Simulation summary

orthorhombic zinc silicon nitride by HSE12 => theoretical maximum bandgap in the neighbourhood of the Fermi energy 5.282 eV, theoretical energy gap between occupied and unoccupied states 5.282 eV
Cd2Hg2Zn3Te7 in Cm, Bi substituting for Te (site 2 of 7), 1 in 21 by HSE06 (remark: doubtful: a missing or small moment may come from starting with too little spin, or none) => theoretical maximum bandgap in the neighbourhood of the Fermi energy 0.615 eV, theoretical energy gap between occupied and unoccupied states 0.000 eV, net μ$_{spin}$ per cell 0.000 μ_B, maximum local spin moment 0.000 μ_B